Computed values

Crystal & Space group & System & Method & Remark & Result \\
\hline
α-quartz SiO₂ & P3₂21 & fluorine–zirconium complex (F_{O}–Zr_{Si}), charge +1, atom: Zr with 6 O at 1.90 to 2.83 Å, part of the defect & HSE06 ΔSCF on r2SCAN geometries & such values missed their lab check, which had only other elements & Zr 3d core-level shift with respect to Zr_Si in the 0 charge state 1.62 eV \\
monoclinic ZrO₂ & P2₁/c & nitrogen–vacancy complex (N_{O}–V_{O}), charge -1, on the O site with 4 Zr at 2.15 to 2.27 Å, atom: Zr with 5 O at 2.08 to 2.25 Å and 1 N at 2.14 Å, 2.1 Å from the defect & r2SCAN ΔSCF & such values missed their lab check, which had only other elements & ΔBE(Zr 3d) vs. defect-free bulk -1.37 eV; initial-state component of the zirconium 3d XPS chemical shift, referenced to the defect-free host -0.77 eV; screening contribution to the Zr 3d binding-energy shift with respect to the pristine crystal -0.60 eV \\
(100)-oriented orthorhombic Hf₀.₅Zr₀.₅O₂ on amorphous SiO₂ & - & Zr atom (bonded to 6 O at 2.01 to 2.53 Å; 2.0 Å from the defect's centre; 3.7 Å into the orthorhombic Hf0.5Zr0.5O2 from the interface) at an O vacancy (charge 0; 3.0 Å into the orthorhombic Hf0.5Zr0.5O2 from the interface) in a stack & r2SCAN ΔSCF on HSE06 geometries & atoms' shifts narrowly missed their lab check; one small model of the interface; the alloy is an ordered stand-in & core-level Zr 3d binding-energy shift (relative to the mean line inside the orthorhombic Hf0.5Zr0.5O2 without the defect) -1.28 eV \\